Computed values

According to PET-MAD, on structures that it relaxed and DFT didn't, the (10-12) surface of Ce3P2Te (P-3m1) (remark: on (10−12), N next to Ce, H to Ce and P) has an activation energy for dissociative chemisorption of NH3(g) (ML potential energies and geometries) of 0.34 eV, a dissociation barrier of adsorbed NH3 (MLIP, on MLIP-relaxed structures) of 1.18 eV, a transition-state energy for NH3 dissociation (MLIP energies and geometries) of 0.339 eV and a co-adsorption energy of neighbouring NH3 fragments from a machine-learning interatomic potential at its own optimised geometries of 0.20 eV.

According to PET-MAD, on structures that it relaxed and DFT didn't, the (010) surface of MnFeSi2 (P21) (remark: on the MnSi side of (010), with the saddle 0.07 eV below the gas) has an activation energy for dissociative chemisorption of NH3(g) (ML potential energies and geometries) of 0.00 eV.

At the PET-MAD, on structures that it relaxed and DFT didn't level, the (111) surface of Sc5Ge2 (C2/c) (remark: on (111), with the saddle 0.61 eV below the gas) shows an activation energy for dissociative chemisorption of NH3(g) (ML potential energies and geometries) of 0.00 eV.

At the PET-MAD, on structures that it relaxed and DFT didn't level, the (100) face of Li2NiSnO4 (I-4m2, tetragonal) (remark: on (100), N next to Sn, H to Ni) shows an activation energy for dissociative chemisorption of NH3(g) (ML potential energies and geometries) of 1.47 eV, a dissociation barrier of adsorbed NH3 (MLIP, on MLIP-relaxed structures) of 2.39 eV, a transition-state energy for NH3 dissociation (MLIP energies and geometries) of 1.471 eV and a co-adsorption energy of neighbouring NH3 fragments from a machine-learning interatomic potential at its own optimised geometries of 1.25 eV.